DFT results

Crystal; Case; Theory; Remark; Effective correlation energy U (negative for negative-U behavior), charge state -3 [eV]
C on Si's site near the interface of nitrided SiO2 on the polar faces of 4H-SiC; 1.1 Å into the 4H-SiC from interface 2, the C face, (000-1), of 4H-SiC against nitrided SiO2, at a site bonded to 2 C + 2 N; HISS; "one site in one model; its depth differs with its charge; the same calculation in HSE06 missed its lab check"; -0.05